Computed values

strontium iridium germanide Sr2IrGe (No. 160) | OFR2 | formation energy: -0.5 eV/atom
palladium tin arsenide Pd5SnAs (No. 123) | PET-MAD-S 1.6 (machine-learned potential) | formation energy: -0.5 eV/atom
Pd3AgCu2 intermetallic (No. 164) | MACE-MPA-0 (machine-learned potential) | formation energy: -0.1 eV/atom
ScPt2Sn intermetallic (No. 194) | HSE06 (remark: doubtful: it includes the strain energy of another functional's geometry) | formation energy: -1.1 eV/atom
Sn2SeS (C2/m) | rVV10 (remark: doubtful: it includes the strain energy of another functional's geometry) | formation energy: -0.5 eV/atom
titanium rhodium carbide Ti2RhC (No. 194) | PBEsol | formation energy: -0.8 eV/atom
sodium thallium bromide NaTl3Br4 (No. 65) | LAK | formation energy: -1.4 eV/atom
CuSiAsS (R3m) | r2SCAN | formation energy: -0.4 eV/atom